Computed values

With DFT-LDA, we obtain for a neutral Sr vacancy (next to 4 Ba, 6 Ca and 2 Sr) in Ba3Sr3Ca8 in P-1 (28-atom cell, from the pure elements) (remark: doubtful: it includes the strain energy of another functional's geometry) a formation energy of 1.49 eV.

With BEEF-vdW, we obtain for Li at the Si position (next to 1 C) in Ge5Si2C9 in Pm (25% Li-doped) a density of states within about 0.4 eV of the Fermi level of 0.155 states/eV per atom.

Calculations on the Pd5Ni4 (001) surface in Immm (10.8 Å thick film) with GGA-PBEsol yield a work function of 5.04 eV.

With HSE, we obtain for V7Ni6 in R-3m a density of states within about 0.4 eV of the Fermi level of 0.809 states/eV per atom.

With PBEsol+DMFT, we obtain for CoPtSi in P4/nmm a largest lasting moment of a d shell in the paramagnet of 0.235 μB, a largest instantaneous moment of a d shell of 1.360 μB and a mass enhancement of the quasiparticles of 1.387.

With r²SCAN, we obtain for LaAuZn2 in Cmcm a formation energy of -0.57 eV/atom.

With GGA-PBEsol, we obtain for neutral antisite Pb on the Te sublattice in Pb4S3Te in Amm2 (32-atom simulation cell, with respect to the elemental phases) a formation energy of 2.38 eV.

With HSE, we obtain for neutral antisite Sc on the Ni sublattice (4-fold site) in ScNi6P4 in P-6m2 (periodic cell with 33 atoms) a density of states within about 0.4 eV of the Fermi level of 0.292 states/eV per atom.

Calculations on Hf at the Sc position in Sc2RhGa8 in Cmmm (1/6 substitution) with BEEF-vdW (remark: doubtful: it includes the strain energy of another functional's geometry) yield a substitution energy of 0.61 eV.

With r2SCAN+SOC, we obtain for neutral antisite Hf on the Ru sublattice in HfRu3C in Pm-3m (periodic cell with 40 atoms) a density of states within about 0.4 eV of the Fermi level of 0.352 states/eV per atom.

With rev-vdW-DF2, we obtain for the Ba2IrPdIn4 (110) surface in Amm2 (9.8 Å thick film) a density of states within about 0.2 eV of the Fermi level of 0.614 states/eV per atom.

With AM05, we obtain for K4ICl3 in Pm-3m a calculated band gap of 4.75 eV.

With r²SCAN, we obtain for a neutral Au vacancy in Mg4Rh2AuCu in R-3m (periodic cell with 32 atoms) a mean outward shift of the defect site's first shell of neighbours of -0.101 Å and a largest shift of a host atom of 0.109 Å.

With GGA-PBEsol, we obtain for Li4Si2Se5S in Cm a longitudinal speed of sound in a polycrystal of 3.929 km/s, a transverse speed of sound in a polycrystal of 1.966 km/s and an elastic Debye temperature of 234.2 K.

Calculations on a neutral Ta-on-W antisite (site 2 of 2) in TaW3Se8 in Imm2 (24-atom cell) with r2SCAN+D3(BJ) yield a mean outward shift of the defect site's first shell of neighbours of 0.029 Å and a largest shift of a host atom of 0.058 Å.

Calculations on the (100) surface of BaAg2SiSe2Te2 in C2 (14.7 Å film) with SevenNet-l3i5 (machine-learned potential) yield a surface energy of 0.12 J/m2.

Calculations on Sc4SnSe2S in Imma with PET-MAD-S 1.6 (machine-learned potential) yield a bulk modulus of 71 GPa.

Calculations on HfRe2S3Se2Te in Cm with PET-OMAD-S (machine-learned potential) (remark: doubtful: it includes the strain energy of another functional's geometry) yield an energy of mixing from Hf3S3Se2Te and Re3S3Se2Te in the Cm structure of -70.09 meV/atom.

With r²SCAN, we obtain for vanadium at the Cr position in Y2CrMoCSi2 in Cm (1/4 substitution) a lattice constant a of 10.82 Å, a lattice constant b of 3.772 Å, a lattice constant c of 7.076 Å, a mean distance from the doped site to its nearest neighbour of 1.931 Å and a change in volume per atom of 0.667 %.

With GGA-PBEsol, we obtain for P at the Sb position in RbKNaSb in F-43m (1/8 substitution) a calculated widest gap near the Fermi level of 0.756 eV and a calculated gap between filled and empty levels of 0.756 eV.

Calculations on NaGaTe2 in I-42d with HSE yield a volume of 34.1 Å³/atom.

With BLYP, we obtain for a neutral Sr vacancy in SrLaAg2Ge2 in P-3m1 (24-atom cell, from the pure elements) (remark: doubtful: it includes the strain energy of another functional's geometry) a formation energy of 3.19 eV.

With r2SCAN+D3(BJ), we obtain for a sheet of TiSbSe4 in C2/m (N = 2 layers) a mean distance to the nearest neighbour of 2.593 Å, a height between the outermost atoms of 9.215 Å and a mean spacing of the layers of 6.072 Å.

Calculations on MoVS2Se2 in Pm with rVV10 yield a density of states within about 0.4 eV of the Fermi level of 0.236 states/eV per atom, a spin polarisation near the Fermi level of -25.54 % and a largest spin moment on one atom of 0.851 μB.

With HSE, we obtain for neutral antisite Cd on the Sn sublattice in Ag2CdSnSe4 in Pm (periodic cell with 32 atoms) a calculated widest gap near the Fermi level of 0.244 eV and a calculated gap between filled and empty levels of 0.000 eV.

With r²SCAN, we obtain for the Nb2Ni (100) surface in I4/mcm (9.2 Å thick film) a mean distance to the nearest neighbour of 2.533 Å, a distance between the film's outermost nuclei of 7.612 Å and a shortest distance between two atoms of 2.428 Å.

With HSE, we obtain for a neutral W vacancy in Rb2WClBr5 in I4mm (36-atom cell, from the pure elements) (remark: doubtful: it includes the strain energy of another functional's geometry) a formation energy of 2.42 eV.

With r²SCAN, we obtain for the RbAu2PSe4 (100) surface in I222 (12.8 Å thick film) an electron affinity of 3.17 eV.

Calculations on NbV2C2 in R-3m with r²SCAN yield a density of states within about 0.4 eV of the Fermi level of 0.513 states/eV per atom.

Calculations on a neutral native Al interstitial in In3Ga3AlSb7 in P1 (28-atom simulation cell, with respect to the elemental phases) with GGA-PBEsol (remark: doubtful: it includes the strain energy of another functional's geometry) yield a formation energy of 1.68 eV.

Calculations on the CsBC2F8 (010) surface in P21/m (3.8 Å thick film) with HSE yield a calculated smallest direct gap of 7.232 eV.

With HSE, we obtain for the CoAlF6 (10-10) surface in R-3 (4.3 Å thick film) (remark: doubtful: the cells may differ in a second way, such as a distortion that only some of them made, so their differences needn't come from the stated change) an ionization energy of 11.24 eV.